r2SCAN meta-GGA predicts that the P_Hf defect in m-HfO2 (q = -1) (remark: such values missed their lab check, which had only other elements) has an initial-state Hf 4f binding-energy shift from the perfect crystal (one atom 3.0 Å from the defect's centre) of 0.06 eV, an initial-state Hf 4f binding-energy shift from the perfect crystal (one atom 3.3 Å from the defect's centre) of -0.08 eV, an initial-state Hf 4f binding-energy shift from the perfect crystal (one atom 3.4 Å from the defect's centre) of -0.15 eV, an initial-state Hf 4f binding-energy shift from the perfect crystal (one atom 3.5 Å from the defect's centre) of -0.05 eV and an initial-state Hf 4f binding-energy shift from the perfect crystal (one atom 3.6 Å from the defect's centre) of -0.33 eV.